{"formula": "MgZnSi2O6", "sg": "R3", "case": "V substituting for Si (site 1 of 2), 25% V", "xc": "PBEsol+U", "net spin moment of the cell [μB]": 1, "largest spin moment on one atom [μB]": 0.804}
{"formula": "RhMnLiO₄", "sg": "Imma", "case": "neutral antisite manganese on the rhodium sublattice (Mn_Rh), 28-atom cell", "xc": "PBEsol+U", "net spin moment of the cell [μB]": 16, "largest spin moment on one atom [μB]": 3.292}